Computed values

crystal & symmetry & system & method & remark & result \\
\hline
Mg and Ta co-doped wurtzite AlN (16.7% and 8.33% of cation sites, respectively) & - & (0001) film at +1% biaxial strain, one quasi-random Al36Mg8Ta4N48 cell & r2SCAN+rVV10 & not checked against measurements & lattice constant a 3.212 Å; lattice constant c 4.982 Å \\
an isolated pair of neutral Li and Ni atoms & - & lowest electronic state found, positive if the Ni end is positive & scalar-relativistic r2SCAN & - & dipole moment (1.3 Å apart) -2.44 D; dipole moment (1.4 Å apart) -3.31 D; dipole moment (1.5 Å apart) -3.32 D; dipole moment (1.6 Å apart) -3.38 D; dipole moment (1.8 Å apart) -3.62 D \\
4H-SiC & - & B atom occupying a Si lattice site, 4H polytype, charge -1, C3v symmetry, local vibrational mode: the 3rd highest of 3, mostly of atoms other than the defect's B, in a phonon gap & r²SCAN & its lab check passed, but had no case like this & isotope shift of the harmonic wavenumber (¹⁰B in place of ¹¹B at the defect's B) 2.5 cm-1; isotope shift of the harmonic wavenumber (¹³C in place of ¹²C at a C 1.79 Å from the defect's B) -12.5 cm-1 \\
Mo(110) with one threefold-site O atom per two top-layer Mo atoms (2×1 periodicity) & - & C atom (bonded to 2 H, C and S) of intact adsorbed EtSH, coverage 0.89 per nm² & PBEsol ΔSCF on r2SCAN+rVV10 geometries & not checked against measurements; at best metastable, as a reacted form is lower & core-level C 1s binding-energy shift (relative to C bonded to 2 H, C and S in gaseous EtSH, after adding the adsorbate-free surface's work function) -0.99 eV \\
InP (F-43m) at a substitutional Be doping level of 3.1×10²⁰ cm⁻³ (In-site dopant fraction x = 1.56%) & - & periodic array of neutral dopants, at the undoped r2SCAN+rVV10 lattice, no spin-orbit coupling & TASK on r2SCAN geometries & not checked against measurements & number of free holes per dopant 1 \\
H interstitial close to the Si(001)/Si₃N₄ interface & - & 0.5 Å into the Si from interface 1, bonded to 1 N at charge +1, bonded to 2 Si at charge -1 & HSE06 & one site in one model; the H stays a proton, with its electrons on the stack's own atoms & net spin moment (charge state 0) 1 μB; length of the H atom's shortest bond, to N (charge state 0) 1.011 Å; intrinsic atomic orbital (IAO) charge of the H atom (charge state 0) 0.31 e; largest Hirshfeld spin of one atom, on Si (charge state 0) 0.39 μB \\
polar orthorhombic HfO₂ (S.G. 29, Pca21), 1.56% O site vacancies, uncompensated & - & (111) film at 0% biaxial strain, Hf32O63 cell & PBEsol & not checked against measurements & lattice constant a 5.225 Å; lattice constant b 5.017 Å; lattice constant c 5.034 Å \\
isolated neutral Co–Mo atom pair & - & lowest electronic state found, head-on collision, by centre-of-mass energy & scalar-relativistic LDA & not checked against measurements & distance of closest approach (at 1000 eV) 0.598 Å; distance of closest approach (at 3000 eV) 0.4194 Å \\
parallel bilayer MoS₂ on the sliding pathway with initial state AbA BcB and final state AbA CaC & - & under a vertical pressure of 2 GPa, sites lettered from the bottom, anions in capitals & r2SCAN+rVV10 & not checked against measurements & 2D elastic constant C11 of one layer 144.5 N/m; 2D elastic constant C12 of one layer 36.0 N/m \\
oxygen vacancy in amorphous indium–gallium–zinc oxide (In:Ga:Zn atomic ratio 3:2:1) & - & 174-atom sample no. 2 & HSE06 (relaxed in HSE06) & a learned potential made the glass; not checked against measurements; the RPA puts such levels lower in energy; corrected for the glass's own relaxation & transition level below conduction band (+2/0, between each charge's most stable site) 0.07 eV \\
Si-terminated fluorite NiSi2(111) with a flat, clean surface & - & cut with its top layer 0.78 Å above the next (Ni) layer, 151 Å² surface cell & r²SCAN & not checked against measurements & fraction of reflected electrons that keep their in-plane wavevector 1; fraction of electrons reflected into another band 0.23 \\
TiO₂ in the rutile structure with Ge occupying 5 of the Ti sites in 8 formula units & - & one quasi-random cell, stress-free, space group Immm, the ideal rutile cell's axes a ≤ b & PBEsol & not checked against measurements & lattice constant a 4.492 Å; lattice constant b 4.492 Å; lattice constant c 2.912 Å; volume per formula unit 29.38 Å³; largest deviation of a cell angle from 90° 0.1 degrees \\
methylated amorphous SiO2 (a model of SiOCH), with 2.8 Si-CH3 and 1.4 OH per nm² & - & reaction O-H* + Mo(cht)(CO)3 → O-Mo(CO)3(cht·H)* (Mo(cht)(CO)3 = tricarbonyl(cycloheptatriene)molybdenum), 1.45 nm² cell, gas at 10 Pa & transition-state theory on HSE06-D3(BJ)//r2SCAN+rVV10 & r2SCAN+rVV10 missed its lab check on sticking probabilities; a lower path may exist; a structure isn't fully relaxed; one patch of a glass that a learned potential made; the product can fall back, so it assumes a further step that takes 1 s; the slab may have a lower form & log10 of the net rate per site in s⁻¹, ignoring competing reactions (150 °C) -8.6; log10 of the net rate per site in s⁻¹, ignoring competing reactions (250 °C) -9.8; log10 of the net rate per site in s⁻¹, ignoring competing reactions (350 °C) -10.6; log10 of the net rate per site in s⁻¹, ignoring competing reactions (450 °C) -11.2 \\
MoOCl₂_ads → MoCl₂_ads + O_ads on silicon-terminated Mo₃Si(110) & - & - & rev-vdW-DF2 & - & Mo-O distance in the transition state (breaking bond) 2.75 Å; magnitude of the transition state's imaginary frequency (rigid slab) 65 cm-1; net Bader charge on the adsorbate in the transition state -1.55 e; zero-point correction to the forward barrier -0.01 eV \\
gas-phase protolysis Ru(C2H5)Cp(CO)2 + N2H4 → Ru(NH2NH)Cp(CO)2 + C2H6 & - & - & transition-state theory with Eckart tunneling on r2SCAN-D4//ωB97X-D3(BJ) & the same calculation in ωB97M-V missed its lab check on rates & log10 of the rate constant in cm³ molecule⁻¹ s⁻¹ (100 °C, high-pressure limit) -41.0; log10 of the rate constant in cm³ molecule⁻¹ s⁻¹ (200 °C, high-pressure limit) -35.7; log10 of the rate constant in cm³ molecule⁻¹ s⁻¹ (300 °C, high-pressure limit) -32.1; log10 of the rate constant in cm³ molecule⁻¹ s⁻¹ (400 °C, high-pressure limit) -29.4 \\
romarchite (SnO) & - & Si interstitial, in the growth that favours it most, with chemical potentials relative to the elements of -3.29 eV for Si & r2SCAN+rVV10 with HSE06 band edges & an unsure finite-size correction; a lower state may be missing; the defect may not keep this charge in a larger cell; not checked against measurements & formation energy with Fermi level at valence band top (charge +3) 4.91 eV \\
Si–N bond-breaking reaction between HF and Si(NH₂)₃-NHSi(NH₂)₃ (silicon nitride in the cluster approximation) under aqueous conditions & - & 3 further explicit waters, etchant at 1 mol/L, associative path & PBE0-D3(BJ)/SMD//B3LYP-D4 & this method missed its lab check; in ωB97M-V/SMD it lies below a neighboring minimum, so is no barrier from that side & Gibbs energy of the second transition state relative to the separated reactants (H transfer, 25 °C) -17.3 kJ/mol \\
amorphous gallium zinc oxide with an atomic Ga:Zn ratio of 1:2 & - & O atom (of a hydroxyl; neighbours Zn at 1.98 Å (which has 3 O), Zn at 2.05 Å (5 O), Ga at 2.26 Å (4 O); H at 1.033 Å; 1.03 Å from the defect) at interstitial H (charge -1; as a hydroxyl; nearest metals Zn at 2.3 Å, Zn at 2.4 Å, Ga at 2.6 Å, Ga at 2.6 Å and Ga at 2.9 Å) & r²SCAN & not checked against measurements; a learned potential made the glass; metals trap two of the electrons, and in HSE06 such forms are almost never as stable as charge +1; without the cell's charged background, about 0.2 eV higher per unit of positive charge; with the core hole its sign may differ & initial-state O 1s binding-energy shift (relative to its element's mean in the defect-free film) -0.20 eV; initial-state O 1s binding-energy shift (relative to the same atom without the defect) -0.09 eV \\
amorphous In-Ga-Zn oxide (In:Ga:Zn = 1:4:1) & - & O atom (bonded to 1 Ga and 3 Zn at 1.86 to 2.19 Å), defect-free, quenched sample 2 & LAK on r2SCAN geometries & such values missed their lab check; a learned potential made the glass & quadrupole coupling C_Q of ¹⁷O 3.52 MHz \\
amorphous InGaZnO_x (In/Ga/Zn molar ratio 1/3/6) & - & Zn atom (bonded to 4 O at 1.90 to 2.17 Å), defect-free, quenched sample 1 & r²SCAN & such values missed their lab check; a learned potential made the glass & quadrupole coupling C_Q of ⁶⁷Zn 27.6 MHz; field-gradient asymmetry η 0.58 \\
gas-phase dissociation SnCl4(py) → SnCl4 + pyridine & - & py: pyridine & PBE0-D3(BJ)//ωB97X-D3(BJ) & not checked against measurements & bond dissociation energy at 0 K 0.67 eV \\
amorphous indium zinc oxide with an atomic In:Zn ratio of 1:1 & - & O atom (neighbours Zn at 2.01 Å (which has 4 O), In at 2.12 Å (5 O), In at 2.24 Å (5 O)), defect-free, quenched sample 1, 1 eV broadening, energy scale calibrated to ZnO's measured peak & r2SCAN with half a core hole & such values missed their lab check; a learned potential made the glass & onset of the O K-edge absorption (where the cross-section reaches 0.25 Mb) 530.83 eV; centroid of the O K-edge absorption (over 528 to 548 eV) 538.21 eV; peak energy of the O K-edge absorption (1st of 2 peaks) 532.9 eV; peak energy of the O K-edge absorption (2nd of 2 peaks) 538.1 eV \\
SiHSiH(ads) → 2 SiH(ads) on Ru(101̄1) & - & - & harmonic transition-state theory on r2SCAN+rVV10//rev-vdW-DF2 & the same calculation in rev-vdW-DF2 missed its lab check on barriers & log10 of the backward rate constant in s⁻¹ (300 °C, per site at unit coverages) 5.4 \\
*NHN → *NH + *N over Rh(111) & - & - & r2SCAN+rVV10//rev-vdW-DF2 & not checked against measurements; the slab's lower magnetic state isn't used & reaction energy (each species adsorbed separately) -1.68 eV \\
MgCl₂(101̄4) & - & reaction Mg(en)* + 2 Cl* → Mg vacancy + MgCl2(en)(g) (en = ethylenediamine) at a top Mg atom (originally bonded to 5 Cl), 1.56 nm² cell & RPBE//r2SCAN+rVV10 & not checked against measurements & desorption energy of the etch product 1.21 eV \\
(2×1) phase of Cl-covered Si(001) & - & reaction GeH4(g) + Cl* → GeH3* + HCl(g) (exchange with a surface group; the two bonds swap partners) at a surface Ge atom next to Ge, 2.36 nm² cell & r2SCAN+rVV10 & - & zero-point correction to the activation barrier (from the adsorbed state) -0.05 eV; zero-point correction to the transition-state energy (relative to the separated reactants) -0.03 eV; zero-point correction to the adsorption energy before reaction 0.02 eV; zero-point correction to the reaction energy (from the separated reactants to the separated products) -0.01 eV \\
freestanding ZrO₂ membrane with (1̄01) faces and 10 cation layers, derived from the monoclinic P21/c polymorph & - & bare & r2SCAN+rVV10 & not checked against measurements; the k-mesh can miss a band edge & electron affinity (from the bulk band edge, mean of both faces) 2.42 eV \\
clean (111) facet of Pt & - & reaction MoO2Cl2 → MoO2Cl* + Cl* at a full inhibitor layer of aniline (bound by aniline → aniline*; 1.8 per nm²), 1.67 nm² cell, gas at 10 Pa & transition-state theory on optB88-vdW//r2SCAN+rVV10 & not checked against measurements; an unconfirmed saddle; with estimated vibrations & log10 of the reverse rate constant in s⁻¹ (400 °C) 10.5; log10 of the forward rate per site in s⁻¹, ignoring the reverse reaction (400 °C) 4.2 \\
GaN & - & defect pair of a missing Ga atom and a F atom occupying a N lattice site, charge 0, spin 1/2, about C1 symmetry, nucleus: Ga with 4 N at 1.92 to 1.95 Å, 1.92 Å from the atom with the most spin & HSE06 & the isotropic part lacks core polarization & isotropic ⁶⁹Ga hyperfine coupling a -107 MHz; axial ⁶⁹Ga hyperfine coupling b (A∥ = a + 2b) 1.24 MHz \\
Co(CO)3(NO) adsorbed on hydroxylated monoclinic HfO2(-111), with 2.3 terminal OH and 2.3 bridging OH per nm² & - & coverage 0.76 per nm², intact & r2SCAN+rVV10 & a bond of the surface opens & deformation energy of the surface 2.11 eV; deformation energy of the adsorbate 1.70 eV; interaction energy of the deformed adsorbate and surface -4.84 eV; nonlocal dispersion term of the adsorption energy -0.59 eV \\
GaAs & F-43m & slip by 1/2[1-10] on (111), in the shuffle set, under 2% compressive biaxial strain in the plane & PBEsol on r2SCAN geometries & not checked against measurements & unstable stacking fault energy (also relaxed sideways) 998 mJ/m² \\
isolated neutral S–Re atom pair & - & lowest electronic state found & scalar-relativistic r2SCAN & - & energy of the next electron configuration found above the lowest (1.8 Å apart) 0.07 eV; energy of the next electron configuration found above the lowest (2 Å apart) 0.38 eV \\